1. amorphous germanium-antimony-sulfur (30 at.% Ge, 21 at.% Sb and 49 at.% S): r²SCAN with HSE06's shift (remark: a learned potential made the glass) refractive index at 1550 nm 3.148
2. amorphous Sb50As20S30: r²SCAN with HSE06's shift (remark: a learned potential made the glass) refractive index at 1550 nm 4.525